Calculated properties

Task: estimate the r2SCAN result for wurtzite Zn0.67Mg0.33O with Li on 8.33% of the cation sites and compensating vacancies on 4.17% of the O sites (stress-free, one quasi-random Zn28Mg16Li4O46 cell, single domain) (remark: the same calculation in r2SCAN+rVV10 missed its lab check).
Answer: piezoelectric constant d33 16.3 pm/V, piezoelectric constant d31 -7.1 pm/V, piezoelectric constant d15 -10.6 pm/V and piezoelectric constant d33,f of a clamped film (along c) 8.53 pm/V